DFT results

We ran HSE06 hybrid DFT on the neutral Se self-interstitial (Se_i) in Se5SiY5 (space group P-1) (33-atom cell, μi = μi(pure element)) (remark: doubtful: it includes the strain energy of another functional's geometry) and found that its formation energy E_f is 0.61 eV.
We ran MACE-MPA-0 (machine-learned potential) on a neutral Se vacancy (site 4 of 7) in Hf2Ta2SSe7 (space group P3m1) (36-atom cell, from the pure elements) (remark: doubtful: it includes the strain energy of another functional's geometry) and found that its formation energy E_f is 2.70 eV.
When the neutral N vacancy (V_N) (next to 2 Al and 2 In) in ordered In0.75Al0.25N (space group Amm2) (32-atom cell, μi = μi(pure element)) is calculated with HSE06 hybrid DFT (remark: doubtful: it includes the strain energy of another functional's geometry), the formation energy E_f is 2.70 eV.
We ran HSE06 hybrid DFT on the neutral C vacancy (V_C) in AuC2SnZr4 (space group P-6m2) (32-atom cell, μi = μi(pure element)) (remark: doubtful: it includes the strain energy of another functional's geometry) and found that its formation energy E_f is 2.80 eV.
When a neutral Mg-on-Ca antisite (site 2 of 2) in Ca3MgO4 (space group P4/mmm) (32-atom cell, from the pure elements) is calculated with DFT-LDA (remark: doubtful: it includes the strain energy of another functional's geometry), the formation energy E_f is 1.31 eV.
We ran DFT (PBEsol) on neutral H in an interstitial position (H_i) in GaHfPdRu (space group I-4m2) (32-atom cell, μi = μi(pure element)) and found that its formation energy E_f is 0.24 eV.
When the neutral O vacancy (V_O) (site 1 of 3) in O3SnSr (space group P21/m) (30-atom cell, μi = μi(pure element)) is calculated with HSE06 hybrid DFT, the formation energy E_f is 2.61 eV.
When the neutral Mg vacancy (V_Mg) in MgPb3S3Se (space group P1) (32-atom cell, μi = μi(pure element)) is calculated with HSE06 hybrid DFT (remark: doubtful: it includes the strain energy of another functional's geometry), the formation energy E_f is 4.39 eV.
We ran OFR2 on the neutral vanadium vacancy (Vac_V) in PdS2V (space group P-6m2) (36-atom cell, μi = μi(pure element)) (remark: doubtful: it includes the strain energy of another functional's geometry) and found that its formation energy E_f is 4.24 eV.
When the neutral Mn vacancy (V_Mn) in Mn2Na3O6Sb (space group C2/m) (48-atom cell, μi = μi(pure element)) is calculated with r2SCAN meta-GGA, the formation energy E_f is 2.43 eV.
We ran BLYP on neutral N in an interstitial position (N_i) in Ge5La8Rh (space group I-4) (28-atom cell, μi = μi(pure element)) (remark: doubtful: it includes the strain energy of another functional's geometry) and found that its formation energy E_f is -1.75 eV.
We ran MACE-MPA-0+D3(BJ) (machine-learned potential) on a neutral Zn vacancy (site 1 of 4) in MgZn7O8 (space group C2) (32-atom cell, from the pure elements) and found that its formation energy E_f is 4.76 eV.
We ran DFT (PBEsol) on a neutral Si vacancy in Zr2ZnSi (space group Amm2) (28-atom cell, from the pure elements) and found that its formation energy E_f is 3.83 eV.
When the neutral Sn self-interstitial (Sn_i) in GeO8SiSn2 (space group C2) (24-atom cell, μi = μi(pure element)) is calculated with PBEsol+D3(BJ) (remark: doubtful: it includes the strain energy of another functional's geometry), the formation energy E_f is 0.44 eV.
When the neutral S vacancy (V_S) (site 1 of 8) in Mo2S8SnW (space group P3m1) (36-atom cell, μi = μi(pure element)) is calculated with HSE06 hybrid DFT (remark: doubtful: it includes the strain energy of another functional's geometry), the formation energy E_f is -1.03 eV.
When the neutral Se vacancy (V_Se) (site 1 of 3) in HfSe3TeTi (space group Pm) (24-atom cell, μi = μi(pure element)) is calculated with PET-OMAD-S (machine-learned potential) (remark: doubtful: it includes the strain energy of another functional's geometry), the formation energy E_f is 2.47 eV.